[r²SCAN+U] trigonal Cu9Mg8Fe3Sb4O27 (space group P321, #150): formation energy = -1.85 eV/atom
[DFT (r2SCAN)] CuIr2O5 (space group Pmma): theoretical band gap = 0.00 eV
[r²SCAN+rVV10] rhombohedral magnesium selenide (Mg5Se3) (space group R-3m, #166): magnetic moment = 0.00 μB/atom
[DFT (r2SCAN)] LaYTiO5 (space group P21/c): volume = 14.4 Å³/atom
[DFT (r2SCAN)] rhombohedral BaSr2MnPHF4 (space group R3m, #160): shear modulus = 31 GPa, Young's modulus = 80 GPa
[r²SCAN+rVV10] monoclinic silver gallium iodide (Ag3GaI4) (space group Cm, #8): volume = 33.3 Å³/atom
[DFT (r2SCAN)] monoclinic aluminum carbide (Al3C) (space group P2_1/c, #14): formation energy = -0.07 eV/atom
[DFT (r2SCAN)] tetragonal lanthanum copper oxide (LaCuO2) (space group P4/mmm, #123): theoretical band gap = 0.00 eV
[DFT (r2SCAN)] cubic Mg-Mn-Ni compound Mg3MnNi4 (space group Im-3m, #229): formation energy = -0.14 eV/atom
[r²SCAN+rVV10] monoclinic HfSe2S (space group P2_1/m, #11), (001) surface: ionization potential = 5.77 eV
[DFT (r2SCAN)] rhombohedral Hf-Mn-Co-Ru compound HfMn3Co3Ru (space group R-3m, #166): magnetic moment = 1.58 μB/atom
[DFT (r2SCAN)] orthorhombic tantalum tungsten cobalt boride (TaWCo4B2) (space group Amm2, #38): shear modulus = 157 GPa, Young's modulus = 396 GPa
[DFT (r2SCAN)] orthorhombic Hg2XeF6 (space group Cmce, #64): density = 6.82 g/cm³, energy above competing phases = 62 meV/atom, cohesive energy = 1.90 eV/atom
[DFT (r2SCAN)] K2NaMnH6 (space group Fm-3m): density = 1.98 g/cm³, energy above competing phases = 4 meV/atom, cohesive energy = 2.23 eV/atom, states at Fermi level = 0.16 per eV per atom
[r²SCAN+U] rhombohedral Mg11Mn7Fe2GaRhTiGe7O40 (space group R3m, #160): energy above competing phases = 28 meV/atom
[DFT (r2SCAN)] ZrNb5C5 (space group C2/m): formation energy = -0.71 eV/atom